formula & case & method & remark & result \\
\hline
bare Ru(0001) slab & Cl atom (bonded to Nb, and to 2 Ru of the surface; one of 2 alike) of intact adsorbed NbCl5, adsorbed at a surface density of 0.99 × 10¹⁴ per cm² & r²SCAN+rVV10 & - & bond length Cl-Nb 2.64 Å; shortest bond length Cl-Ru (to the surface) 2.49 Å; longest bond length Cl-Ru (to the surface) 2.54 Å; height above the adsorbate-free surface's top heavy atom 2.1 Å \\
bare α-Al2O3(0001) & Cl atom (in Cl4Nb; bonded to Nb; one of 2 alike) of reacted NbCl5 (split into Cl4Nb (on Al and O) and Cl (on Al)), coverage 0.73 per nm² & r²SCAN+rVV10 & other products may be lower & bond length Cl-Nb 2.32 Å; height above the adsorbate-free surface's top heavy atom 3.2 Å \\